formula	case	method	remark	result
adsorbed NH₂ on Me-amd-precovered (1.9 nm⁻²) Ru(0001)	1.59 nm² cell, Me-amd: N,N'-dimethylacetamidinate	r2SCAN+rVV10//rev-vdW-DF2	the same calculation in rev-vdW-DF2 missed its lab check on clean surfaces	formation energy ΔEf with respect to gaseous NH₃ and H₂ -0.56 eV
EtSH adsorbed on hydroxylated monoclinic ZrO2(-111), with 2.3 terminal OH, 2.3 bridging OH and 2.3 H2O per nm²	coverage 0.75 per nm², intact	ωB97M-V//r2SCAN+rVV10	not checked against measurements	adsorption energy (negative if bound) -0.97 eV
vacancy of Mo beside O on Te's site in free-standing monolayer 2H-MoTe2	-	DFT-HSE06	such sites, shapes and spins missed their lab check	net spin magnetic moment (q = +1) 1 μ_B; shortest O–Mo bond length, charge state +1 1.92 Å; q_Bader(O), charge state +1 -1.02 e; shortest O–Mo bond length, charge state 0 1.91 Å; q_Bader(O), charge state 0 -1.02 e; shortest O–Mo bond length, charge state -1 1.90 Å
chlorinated monoclinic HfO2(-111), with 9.2 Cl per nm²	ligand transfer Cl* + HCOOH → HCOO* + HCl, which hands HCOO to a top Hf atom (originally bonded to 4 O and 3 Cl), 1.31 nm² cell	RPBE//r2SCAN+rVV10	not checked against measurements; includes the strain of a crowded layer	energy of the separated products relative to the separated reactants, in the most stable surface configuration found 0.00 eV
reaction Cu(P(CH3)3)(Cp)* → Cu(cyclo[CCHCHCHCH])(P(CH3)3)* + H* on Al-terminated θ-CuAl2(001) precovered with 21.9 Cu per nm²	periodic surface cell of 1.83 square nanometres	harmonic transition-state theory on r2SCAN+rVV10//rev-vdW-DF2	the same calculation in rev-vdW-DF2 missed its lab check on clean surfaces' barriers; an adsorbate's ring lies on the surface, and has nearly left its metal; it may split as it lands; the layer has a lower arrangement that the search missed; the surface itself rearranges; the layer is metastable; may be too fast, as any rise to the separated fragments isn't counted	log10(k1/s⁻¹), forward step, T = 200 °C 1.3; log10(k1/s⁻¹), forward step, T = 300 °C 3.3; log10(k1/s⁻¹), forward step, T = 400 °C 4.7
the reaction SiI2CH3* → SiICH3* + I* on Si/Ti-terminated C54-TiSi2(131) (axes a < b < c)	-	rev-vdW-DF2	not checked against measurements	ΔrE for separately adsorbed species -0.23 eV
In vacancy near the pseudomorphic In₀.₅Ga₀.₅As/InP(001) interface	8.1 Å deep in In₀.₅Ga₀.₅As, measured from interface 1, 4-fold coordinated by As	DFT-HSE06	one site in one model; a metastable level; this method missed its lab check	optical (vertical) defect level for charge -1 → -2, referenced to the valence band edge of In₀.₅Ga₀.₅As 0.52 eV; E(q = -2, geometry of q = -1) − E(q = -2, relaxed geometry) 0.17 eV; optical (vertical) defect level for charge -2 → -1, referenced to the valence band edge of In₀.₅Ga₀.₅As 0.19 eV; E(q = -1, geometry of q = -2) − E(q = -1, relaxed geometry) 0.16 eV; ΔQ between the relaxed geometries of charge states -1 and -2 3.9 amu^½ Å
O vacancy near the SiO₂/Al₀.₂₅Ga₀.₇₅N interface, polar faces of Al₀.₂₅Ga₀.₇₅N	1.1 Å into the amorphous SiO2 from interface 2, the N face, (000-1), of Al0.25Ga0.75N against SiO2, total charge 0, reaction: Si-Si + H2O → Si-OH + H-Si	r2SCAN+rVV10	one path at one site in one model; the bonds that change differ from those named; an end point may not be fully relaxed; the path dips below its end; not checked against measurements	relative energy of the final state (zero: separated neutral site and H₂O gas molecule) -0.46 eV